{"compound": "low quartz (silicon(IV) oxide)", "system": "nitrogen dopant on an oxygen site paired with a gallium dopant on a silicon site, charge 0, spin 1, about C1 symmetry, nucleus: O with 1 Si at 1.59 Å and 1 Ga at 1.77 Å, 2.86 Å from the atom with the most spin", "method": "PBEsol on HSE06 geometries", "isotropic ¹⁷O hyperfine coupling a [MHz]": -2.62, "axial ¹⁷O hyperfine coupling b (A∥ = a + 2b) [MHz]": -2.54, "quadrupole coupling eQVzz/h of ¹⁷O [MHz]": -4.63, "net spin on the atom (in its Voronoi cell) [electrons]": 0.028}
{"compound": "monoclinic HfO2", "space_group": "P21/c", "system": "interstitial Ru, charge +2, spin 1, about Ci symmetry, nucleus: O with 4 Hf at 2.18 to 2.29 Å, 2.64 Å from the atom with the most spin, mean of 2 alike", "method": "HSE06", "remark": "the ground state is unsure", "isotropic ¹⁷O hyperfine coupling a [MHz]": -21.5, "axial ¹⁷O hyperfine coupling b (A∥ = a + 2b) [MHz]": -5.03, "net spin on the atom (in its Voronoi cell) [electrons]": 0.067, "net s spin on the atom (in its PAW sphere) [electrons]": 0.005, "net p spin on the atom (in its PAW sphere) [electrons]": 0.048}